* MgCd5ZnTe7 in R3m: PBEsol+D3 (remark: doubtful: it includes the strain energy of another functional's geometry) ΔEf -0.26 eV per atom